Computed values

## CaPt<sub>3</sub>Ga<sub>4</sub> (P4/mmm), using the SrPt<sub>3</sub>Ga<sub>4</sub> cell parameters
HSE06 hybrid DFT results
density of states within about 0.2 eV of the Fermi energy: 0.366 states/eV per atom

## ScHf3N2S2 (P3m1)
DFT-LDA results
density of states within about 0.2 eV of the Fermi energy: 0.368 states/eV per atom

## ZnCdO<sub>2</sub> (P4/mmm), +3.6% strain along [001], no Poisson relaxation
vdW-DF2 results
density of states within about 0.2 eV of the Fermi energy: 0.121 states/eV per atom
E<sub>strained</sub> − E<sub>unstrained</sub>: 7.283 meV per atom
σ (uniaxial, tension positive): 4.853 GPa

## ZrTa<sub>2</sub>W<sub>3</sub> (P4/mmm)
DFT (PBEsol) results
density of states within about 0.2 eV of the Fermi energy: 0.967 states/eV per atom
polycrystalline shear modulus in the Voigt-Reuss-Hill approximation: 61.98 GPa
aggregate Young's modulus Y (VRH): 170.1 GPa
elastic constant C<sub>11</sub>: 318.4 GPa
elastic constant C<sub>12</sub>: 183.8 GPa
elastic constant C<sub>13</sub>: 169.3 GPa

## GaBi (Fm-3m)
r²SCAN+rVV10 results
density of states within about 0.2 eV of the Fermi energy: 0.546 states/eV per atom
Fermi-surface average of v<sub>F</sub>: 12.63 10⁵ m/s

## Hf<sub>2</sub>ScN (P6<sub>3</sub>/mmc), uniaxial strain ε = +1.2% along [11-20]
HSE06 hybrid DFT results
density of states within about 0.2 eV of the Fermi energy: 0.497 states/eV per atom
E<sub>strained</sub> − E<sub>unstrained</sub>: 1.852 meV per atom
σ (uniaxial, tension positive): 2.840 GPa

## Mn<sub>2</sub>RhB<sub>2</sub> (Cmmm)
MGGAC results
density of states within about 0.2 eV of the Fermi energy: 0.351 states/eV per atom
spin polarization near the Fermi level: 38.77 %
maximum local spin moment: 3.306 Bohr magnetons

## LaSn2 (P-3m1)
DFT-LDA results
density of states within about 0.2 eV of the Fermi energy: 0.699 states/eV per atom
Fermi-surface average of v<sub>F</sub>: 5.344 10⁵ m/s

## Ca<sub>3</sub>MgCu<sub>2</sub> (P4/mmm), +1% biaxial (100) strain at constant perpendicular cell length
BEEF-vdW results
density of states within about 0.2 eV of the Fermi energy: 0.862 states/eV per atom
E<sub>strained</sub> − E<sub>unstrained</sub>: 0.912 meV per atom
average in-plane stress (tensile positive): 0.637 GPa

## Sr3InO (Pm-3m)
rev-vdW-DF2 results
density of states within about 0.2 eV of the Fermi energy: 0.964 states/eV per atom

## MoVS<sub>3</sub>Se (P3m1)
optB88-vdW results
density of states within about 0.2 eV of the Fermi energy: 0.347 states/eV per atom
spin polarization near the Fermi level: -46.30 %
maximum local spin moment: 0.701 Bohr magnetons

## HfTaGaC (P-3m1), biaxial ε<sub>∥</sub> = +0.5%, (11-20) plane
rev-vdW-DF2 results
density of states within about 0.2 eV of the Fermi energy: 0.288 states/eV per atom